Computed values

Compound; Symmetry; Functional; Remark; ΔH_mix relative to Ag2InGaS4 (P-3m1) and Ag2AlGaS4 (P-3m1) [meV atom⁻¹]
Ag4AlInGa2S8; C2/m; SG4; doubtful: it includes the strain energy of another functional's geometry; 1.778